Simulation summary

compound	symmetry	functional	average volume of sodium atoms by Bader partitioning [Å3]	average volume of zinc atoms by Bader partitioning [Å3]	average volume of fluorine atoms by Bader partitioning [Å3]
Na3ZnF6	P21/c, no. 14	DFT (r2SCAN)	8.1	7.3	15.1